First-principles data

Compound & Space group & Case & Theory & Remark & Result \\
\hline
decomposition of HCl* to Cl* and H* on the (011) surface of IrSi indexed with b < a < c, Si-terminated and precovered with 10.2 P per nm² & - & 1.57 nm² cell & rev-vdW-DF2 & this method missed its lab check on clean surfaces' barriers; the surface itself rearranges; the layer rearranges into a higher form than its reference, and a lower one may exist; an adsorbed state may be short-lived & E_TS − E(separately adsorbed products) 0.75 eV \\
Pca2₁ Hf0.75Zr0.25O2 with 6.25% Gd on cation sites, compensated by vacancies on 1.56% of O sites & - & stress-free, one quasi-random Hf23Zr7Gd2O63 cell, lowest unconstrained path found for polarization reversal in 32 formula units & r²SCAN & not checked against measurements & transition-state energy for polarization switching, relative to the initial polar state 52.3 meV per formula unit \\
polar o-phase ZrO2 (Pca21, No. 29) with Se at an anion-site fraction of 1.56% & - & stress-free, Zr32O63Se cell, uniform polarization reversal through the tetragonal structure & HSE06 on r2SCAN+rVV10 geometries & the tetragonal structure is distorted & calculated electronic band gap (at the transition state) 4.43 eV \\
pristine (001) facet of C54-type TiSi2 & - & O atom (bonded to Si and Ti of the surface) of reacted Co(CO)3(NO) (split into C3CoO3 (on Si and Ti), N (on Si and Ti) and O (on Si and Ti)), coverage 0.64 per nm² & RPBE ΔSCF on r2SCAN+rVV10 geometries & not checked against measurements; the thin slab distorts; the surface is metastable, as it has a lower form; other products may be lower & O 1s BE shift (after adding the work function of the surface without adsorbates, reference: O attached to N in Co(CO)3(NO) vapor) -6.41 eV \\
zirconium orthosilicate & No. 141 & Ag interstitial & DD-RSH-CAM & a lower state may be missing; the carriers may be the host's own; this method missed its lab check on levels & zero-phonon transition energy for electron capture by the q = +2 defect 5.86 eV; lattice reorganization energy λ (e⁻ capture, initial q = +2) 1.21 eV; average vibrational quantum for electron capture by a centre of charge +2 77 meV; classical barrier for nonradiative electron capture in the +2 charge state 4.49 eV; peak photon energy emitted if electron capture by the +2 charge state is radiative 4.65 eV; FWHM at room temperature of the luminescence from electron capture by a centre of charge +2 0.75 eV \\
Cl-saturated (2×1) dimer surface of Si(100), one Cl per dimer atom, after 6.8 nm⁻² of Cl→F exchange & - & one impact of a neutral 25 eV Ar atom, incident along the normal, on a line that passes 1.31 Å from Si 2.5 Å below the top and 0.63 Å from Si 3.8 Å below the top, slab at 0 K, at the moment of the greatest force on the projectile & PBEsol on r2SCAN geometries & not checked against measurements; one trajectory, not a mean & system potential energy measured from that of the unperturbed target and the free projectile 9.30 eV \\
an N dangling bond (backed by two Ga and one Al) with added F near the interface of Si3N4 on the polar faces of Al0.25Ga0.75N & - & 1.0 Å into the Al0.25Ga0.75N from interface 2, the N face, (000-1), of Al0.25Ga0.75N against Si3N4 & r²SCAN & one site in one model; the defect moves or rebonds away from this site; the site was built around H, so may be tight; a lower structure may be missing; the passivant doesn't stay bonded at the defect; its depth differs with its charge; not checked against measurements & ΔE_b (positive if bound) with respect to F_i 6.0 Å deep in the Al0.25Ga0.75N, E_F at midgap(Al0.25Ga0.75N) 2.14 eV; ΔE_b (positive if bound) with respect to F_i 6.0 Å deep in the Al0.25Ga0.75N, E_F = E_CBM(Al0.25Ga0.75N) 2.14 eV \\
(001) surface of SnF4 & - & reaction Sn* + 4 F* + 3 HI(g) → Sn vacancy + SnFI3(g) + 3 HF(g) at a top Sn atom (originally bonded to 6 F), 1.65 nm² cell & rev-vdW-DF2//r2SCAN+rVV10 & r2SCAN+rVV10 missed its lab check on which materials etch & ΔE_rxn per atom removed (overall reaction) 1.29 eV \\
a-Nb2O5 & - & one H2O molecule, at one cell's lowest site, centred 2.4 Å from the nearest atom of the undisturbed glass, closest contact H to O 1.64 Å, at rest & r2SCAN+rVV10 & a learned potential made the glass; for the intact gas, which may also react with the glass & harmonic wavenumber ν̃ of the highest-frequency guest mode in a rigid glass matrix 3330 1/cm; 2nd highest harmonic frequency from the guest-only partial Hessian 3200 1/cm; 3rd highest harmonic vibrational wavenumber of the guest in the rigid glass 1560 1/cm; 4th highest harmonic frequency from the guest-only partial Hessian 810 1/cm; 5th highest harmonic frequency from the guest-only partial Hessian 690 1/cm; 6th highest harmonic frequency from the guest-only partial Hessian 640 1/cm \\
β-Si3N4(0001) surface bearing 6.0 OH and 6.0 NH per nm², with 2.7 HCl per nm² adsorbed & - & 1.50 nm² cell & r2SCAN+rVV10 & a rebuilt layer, which a real surface needn't reach; the starting surface has a lower form & back-bond scission count per cell 4 \\
amorphous gallium-zinc oxide (5:1 Ga:Zn) & - & O atom (of those within 4 Å) whose 1s level changes most at an O vacancy (charge 0) & LAK on r2SCAN geometries & such values missed their lab check; a learned potential made the glass; some sites include a lasting rearrangement of the glass & ¹⁷O NMR quadrupolar coupling magnitude abs(C_Q), averaged over 32 sites 4.26 MHz; 32-site minimum of the magnitude of C_Q = eQV_zz/h for O-17 1.39 MHz; ¹⁷O NMR quadrupolar coupling magnitude abs(C_Q), highest of 32 sites 5.69 MHz; 1σ scatter of absolute ¹⁷O C_Q values over 32 sites 1.22 MHz; average of abs(C_Q) for oxygen-17 over the 3 sites where it is bound to 2 Ga 4.87 MHz; average absolute ¹⁷O quadrupole coupling constant C_Q for the 14 sites where O is bonded to 2 Ga and 1 Zn 4.68 MHz \\
3C-silicon carbide & - & Fe replacing Si, net spin 3 μB at charge +1 and 4 μB at charge 0 & HISS + one-dimensional multiphonon theory with HSE06 coupling & from an extrapolated curve; such values missed their lab check badly, and real capture can be far faster & direct nonradiative multiphonon hole capture cross section at room temperature, initial charge state 0 1.3e-15 cm² \\